[one-shot HSE06 on r²SCAN+rVV10 orbitals and geometries] unsupported (101) nanosheet comprising 6 cationic layers of t-ZrO2 (P42/nmc), indexed on a 3.6 × 3.6 × 5.2 Å cell, 1×2 cell, bare (remark: this method missed its lab check; the k-mesh can miss a band edge): ionisation energy (from the bulk band edge, mean of both faces) = 8.25 eV
[HSE] interstitial fluorine in amorphous InGaZnO4 quenched at 270 K/ps, at a site where it rests at charge -1 as a fluoride ion, with F bonded to In at 2.12 Å, In at 2.21 Å, Fermi level at the conduction band minimum, against ½F2 (remark: a learned potential made the glass; not checked against measurements; one site in one model): formation energy (charge -1) = -3.34 eV
[ωB97M-V/SMD//B3LYP-D4] SiF-Si + HF2⁻ reaction in water (Si–Si cleavage below the dimer, H-capped Si9 cluster of Si(100)), 3 further explicit waters, etchant at 1 mol/L, associative path (remark: this method missed its lab check): electronic energy of the reactant complex relative to the separated reactants = -22.5 kJ/mol, electronic energy of the first transition state relative to the separated reactants (Si-F forms) = -18.0 kJ/mol, electronic energy of the first intermediate relative to the separated reactants (adduct) = -33.9 kJ/mol, electronic energy of the second intermediate relative to the separated reactants (with the bond broken and a new group on the center) = 3.7 kJ/mol, electronic energy of the third intermediate relative to the separated reactants (with the bond broken and a new group on the center) = -17.3 kJ/mol, electronic energy of the fourth transition state relative to the separated reactants (2 H transfers) = -9.9 kJ/mol
[PBEsol ΔSCF on r²SCAN+rVV10 geometries] Mo(110) with one threefold-site O atom per two top-layer Mo atoms (2×1 periodicity), surface O atom (bonded to 3 Mo, and to In of the adsorbate; level with the adsorbate-free surface's top heavy atom) beside intact adsorbed InMe3, coverage 0.89 per nm² (remark: its lab check passed, but had no case like this; at best metastable, as a reacted form is lower): core-level O 1s binding energy (from the Fermi level, calibrated to one measured line) = 530.64 eV
[PBEsol ΔSCF on r²SCAN+rVV10 geometries] bare Cu(111) surface, Cl atom (bonded to As; one of 2 alike) of intact adsorbed AsCl3, coverage 1.14 per nm² (remark: its lab check passed, but had no case like this; at best metastable, as a reacted form is lower): core-level Cl 2p3/2 binding energy (from the Fermi level, calibrated to one measured line) = 198.30 eV
[rev-vdW-DF2] metallic silver in Fm-3m: cohesive energy = 2.77 eV/atom; vs experimental value: cohesive energy 284 kJ/mol (heat of sublimation)
[ωB97M-V//r²SCAN+rVV10] α-cristobalite SiO2(101) surface with a single-silanol density of 4.9 nm⁻², reaction O-Hf(NEtMe)3* + H2O2 → O-Hf(NEtMe)2(OOH)* + HNEtMe (co-reactant's ligand exchange; following O-H* + Hf(NEtMe)4 → O-Hf(NEtMe)3* + HNEtMe; the grafted Hf is bonded to one O and one OH of the surface), 1.63 nm² cell (remark: r2SCAN+rVV10 missed its lab check on barriers; a barrierless path may exist): activation barrier (from the adsorbed state) = 0.26 eV, transition-state energy (relative to the separated reactants) = -0.46 eV, reverse barrier (from the adsorbed products) = 0.84 eV, overall barrier (largest rise from any state to a later one, desorption included) = 0.80 eV
[r²SCAN] In-Zn-O in the amorphous phase (In:Zn at. ratio 2:1), In atom (bonded to 6 O; 3.86 Å from the defect) at interstitial H (charge +1; as a hydroxyl; nearest metals Zn at 2.3 Å, In at 2.6 Å, In at 2.6 Å, Zn at 2.6 Å and In at 2.9 Å) (remark: such values missed their lab check, which had only other elements; a learned potential made the glass): quadrupole coupling C_Q of ¹¹⁵In = -189 MHz, field-gradient asymmetry η = 0.88
[PBEsol ΔSCF on HSE06 geometries] HfO2 layer on the (001) surface of silicon, Si atom (bonded to 1 Cl at 2.08 Å and 3 Si at 2.35 to 2.40 Å; bonded to the added Cl; 0.7 Å into the Si from the interface) at a Si dangling bond (backed by three Si) with added Cl (charge 0; 0.3 Å into the amorphous HfO2 from the interface) in a stack (remark: atoms' shifts narrowly missed their lab check; one small model of the interface; the frozen core made Si's shifts 12% too large in test molecules): core-level Si 2p binding-energy shift (relative to the same atom without the defect) = 0.74 eV, initial-state part of the Si 2p shift (relative to the same atom without the defect) = 0.80 eV, final-state (screening) part of the Si 2p shift (relative to the same atom without the defect) = -0.06 eV
[DLPNO-CCSD(T)/CBS//B3LYP-D4 plus ωB97M-V/SMD solvation with no outer waters] displacement of one H2O from [Pt(H2O)4]²⁺(aq) by C2H2N3⁻(aq) to form [Pt(C2H3N3)(OH)(H2O)2]⁺(aq), ligand, in any protonation state: 1,2,4-triazole (remark: the same calculation in ωB97M-V/SMD missed its lab check; the method's mean absolute error on like measurements is 9.5 log units): log10 of the binding constant at 25 °C = 28.8
[PBE0-D3(BJ)/SMD//B3LYP-D4] aqueous-phase scission of the silicon–germanium bond in Si(GeH3)(OH)2-GeH3 (a molecular model for SiGe) by HF, 3 further explicit waters, etchant at 1 mol/L, associative path (remark: this method missed its lab check): Gibbs energy of the reactant complex relative to the separated reactants (25 °C) = 16.3 kJ/mol, Gibbs energy of the first transition state relative to the separated reactants (Si-F forms and 2 H transfers, 25 °C) = 54.4 kJ/mol, Gibbs energy of the first intermediate relative to the separated reactants (adduct, 25 °C) = 46.4 kJ/mol, Gibbs energy of the second intermediate relative to the separated reactants (with the bond broken and a new group on the center, 25 °C) = 39.2 kJ/mol, Gibbs energy of the product complex relative to the separated reactants (25 °C) = -81.9 kJ/mol
[r²SCAN+rVV10] zinc blende AlN with Ca on 4.17% of the cation sites and O on 4.17% of the anion sites, stress-free, one quasi-random Al46Ca2N46O2 cell (remark: not checked against measurements): energy relative to the wurtzite phase = 56.0 meV per formula unit
[ωB97M-V//r²SCAN+rVV10] amorphous TiO2 film surface with an areal OH density of 4.1/nm², reaction MoF6 → MoF5* + F*, 1.46 nm² cell (remark: not checked against measurements; one patch of a glass that a learned potential made): reaction energy (from the separated reactants to the adsorbed products, with the surface annealed) = -1.31 eV
[r²SCAN] polar Pca2₁ ZrO2 containing Mg on 3.12% of cation sites together with compensating O-site vacancies on 1.56% of O sites, (111) film at +3% biaxial strain, one quasi-random Zr31MgO63 cell (remark: not checked against measurements; the polar phase is strongly distorted): calculated band gap (counting any defect levels) = 4.12 eV
[transition-state theory on ωB97M-V//PBE0-D3(BJ)] the gas-phase reaction Sn(NEt2)4 + NH3 → Sn(NH2)(NEt2)3 + HNEt2 (remark: not checked against measurements; the barrier from the reactants' complex may be much higher): log10 of the rate per molecule in s⁻¹ under 100 Pa of the co-reactant (200 °C) = -3.3, log10 of the rate per molecule in s⁻¹ under 100 Pa of the co-reactant (300 °C) = -2.4, log10 of the rate per molecule in s⁻¹ under 100 Pa of the co-reactant (400 °C) = -1.8
[transition-state theory on r²SCAN+rVV10] pristine Co(0001), reaction MoO2Cl2 → MoO2Cl* + Cl* at a full inhibitor layer of aniline (bound by aniline → C6H6N* + ½ H2; 2.0 per nm²), less one molecule per cell,, 1.47 nm² cell, gas at 10 Pa (remark: not checked against measurements; from a constrained structure, not a true saddle; with estimated vibrations): log10 of the prefactor of the reaction from the adsorbed state in s⁻¹ (400 °C) = 13.2, log10 of the rate constant of the reaction from the adsorbed state in s⁻¹ (400 °C) = 9.6
[ωB97M(2)//PBE0-D3(BJ)] gas-phase reaction Rh(acac)(cod) → Rh(acac) + cod, acac: acetylacetonate, cod: 1,5-cyclooctadiene (remark: not checked against measurements; a ground state's spin is unsure): reaction enthalpy at 298 K = 401.9 kJ/mol
[rev-vdW-DF2] CN on CsCl-type RuSi(110) with mixed Ru/Si termination, 0.97 nm² cell (remark: not checked against measurements; lies above a mixture of thinner and denser layers in rev-vdW-DF2): mean formation energy per adsorbate (5.1 per nm², against CH4(g), NH3(g) and H2(g)) = 2.80 eV
[transition-state theory on rev-vdW-DF2//r²SCAN+rVV10] amorphous HfO2 film surface with an areal OH density of 6.7/nm², reaction [C4H10O3P]H* + Ru(EtCp)2 → [C4H10O3P]Ru(EtCp)* + EtCpH (Ru(EtCp)2 = bis(ethylcyclopentadienyl)ruthenium) at a full inhibitor layer of butylphosphonic acid (bound by BuPO3H2 + OH* → PC4H10O3* + H2O; 3.3 per nm²), 1.19 nm² cell, gas at 10 Pa (remark: not checked against measurements; one patch of a glass that a learned potential made; with estimated vibrations): Arrhenius activation energy of desorption of the gaseous product (250 °C) = 0.67 eV, log10 of the rate constant of desorption of the gaseous product in s⁻¹ (250 °C) = 12.3
[CCSD(T)//ωB97X-D3(BJ)] gas-phase electron-impact dissociative ionization GaF2I + e⁻ → I⁺ + GaF2 + 2e⁻ (remark: not checked against measurements): thermochemical threshold energy at 0 K = 13.20 eV
[r²SCAN] amorphous In-Ga-Zn-O (In:Ga:Zn = 1:3:2), Ga atom (bonded to 4 O at 1.81 to 1.87 Å) (the lower in coupling of 2 such), defect-free, quenched sample 4 (remark: such values missed their lab check; a learned potential made the glass): quadrupole coupling C_Q of ⁷¹Ga = -11.1 MHz, field-gradient asymmetry η = 0.76
[scalar-relativistic CCSD(T)] isolated neutral C–Cu atom pair, lowest electronic state found, relative to the separate atoms (remark: not checked against measurements): interaction energy (0.4 Å apart) = 704.1 eV, interaction energy (0.45 Å apart) = 508.8 eV, interaction energy (0.5 Å apart) = 363.2 eV, interaction energy (0.6 Å apart) = 187.6 eV, interaction energy (0.7 Å apart) = 102.0 eV, interaction energy (0.8 Å apart) = 58.27 eV
[RPBE] fcc nickel, O_i, in the lowest form on its migration path (remark: a rival form or path lies close; this method missed its lab check): isotropic principal value of the elastic dipole (positive if it expands the crystal) = 14.5 eV
[HSE06 ΔSCF on r²SCAN+rVV10 geometries] (2×1)-reconstructed Si(100) surface with one Si–OH and one Si–H per dimer, all Si–OH on the same side of the row, Hf atom (bonded to 4 F, and to 2 O of the surface) of intact adsorbed HfF4, coverage 0.85 per nm² (remark: its lab check passed, but had no case like this; its calibration, in a metal, may not carry over; less sure, as electrons probably drifted into a level that the hole pulls down; less sure for a transition metal in a compound): core-level Hf 4f7/2 binding energy (from the vacuum level of the adsorbate-free surface, calibrated to one measured line) = 21.92 eV
[rev-vdW-DF2] CHCHC(ads) → CHC(ads) + CH(ads) on mixed-terminated (Hf/N) HfN(100) (remark: not checked against measurements; the program warned about an electronic state): reaction energy (each species adsorbed separately) = 0.93 eV
[r²SCAN ΔSCF on r²SCAN+rVV10 geometries] β-Si3N4(0001) with 6.0 NH2 and 6.0 NH per nm², N atom (in BCl2H5HfN3; bonded to 2 H and Hf) of the adsorbed product of the step Hf-N-H* + BCl3 → Hf-N-BCl2* + HCl (earlier: HfCl4 binds at N-H and loses Cl as HCl, then NH3 replaces the grafted group's Cl with NH2, releasing HCl (three times)), coverage 0.67 per nm² (remark: its lab check passed, but had no case like this; the product may have lower forms): core-level N 1s binding energy (from the vacuum level of the adsorbate-free surface, calibrated to one measured line) = 400.82 eV, core-level N 1s binding-energy shift (relative to the substrate's own line) = 0.40 eV, initial-state part of the N 1s shift (relative to the substrate's own line) = -0.35 eV, final-state (screening) part of the N 1s shift (relative to the substrate's own line) = 0.75 eV
[harmonic transition-state theory on RPBE//rev-vdW-DF2] reaction Ru(cyclo[CCHCHCHCH])(Cp)* → Ru(Cp)* + cyclo[CCHCHCHCH]* on Ru(10-11): log10 of the forward rate constant in s⁻¹ (200 °C) = 6.2, log10 of the forward rate constant in s⁻¹ (300 °C) = 7.4, log10 of the forward rate constant in s⁻¹ (400 °C) = 8.2, log10 of the backward rate constant in s⁻¹ (300 °C, per site at unit coverages) = 5.8
[r²SCAN + T-matrix and Boltzmann transport] α-Ga2O3 in R-3c, C on O's site, charge +4, C relaxed off the site, like an interstitial beside a vacancy, no free-carrier scattering, 1e20 defects/cm³, averaged over directions (remark: this method missed its lab check on dopants that give free carriers): lattice thermal conductivity at 300 K (with only the defect's mass change) = 16.3 W/(m K)
[transition-state theory on RPBE//r²SCAN+rVV10] amorphous Al2O3 with 7.2 F per nm², ligand transfer F* + SiCl3(CH3) → Cl* + SiFCl2(CH3), which hands Cl to a top Al atom (originally bonded to 2 O and 2 F), 1.11 nm² cell (remark: r2SCAN+rVV10 missed its lab check on barriers; one patch of a glass that a learned potential made; the barrier may be largely the molecule's release from another site; the surface is metastable, as it has a lower form): log10 of the rate of crossing the barrier in s⁻¹ (from the gas at 1 Torr, per free site, 150 °C) = -10.4, log10 of the rate of crossing the barrier in s⁻¹ (from the gas at 1 Torr, per free site, 250 °C) = -8.4, log10 of the rate of crossing the barrier in s⁻¹ (from the gas at 1 Torr, per free site, 350 °C) = -7.0
[HSE06 on r²SCAN geometries] In-Zn-O in the amorphous phase (In:Zn at. ratio 5:1), O atom (bonded to 3 In and 1 Zn; 3.66 Å from the defect) at interstitial H (charge +1; as a hydroxyl; nearest metals In at 2.5 Å, In at 2.6 Å, In at 2.7 Å, In at 2.9 Å and In at 3.0 Å) (remark: such values missed their lab check; a learned potential made the glass): quadrupole coupling C_Q of ¹⁷O = 3.45 MHz
[r²SCAN+rVV10] polar orthorhombic (Pca21) HfO2 with Al on 6.25% of the cation sites and F on 3.12% of the anion sites, stress-free, one quasi-random Hf30Al2O62F2 cell: effective coordination number of F = 2.3, mean bond length of F = 2.136 Å
[rev-vdW-DF2] SiN(a) → N(a) + Si(a) on the NiSi2(111) surface terminated by Si (remark: not checked against measurements): reaction energy (each species adsorbed separately) = 0.72 eV